First-principles data

Calculations on the gas-phase dissociative ionization e⁻ + BMe2(SiMe3) → BMe(SiMe3)⁺ + CH3 + 2 e⁻ with B2GP-PLYP-D3(BJ)//ωB97X-D3(BJ) (remark: not checked against measurements) yield an Eth (thermochemical, 0 K) of 10.08 eV.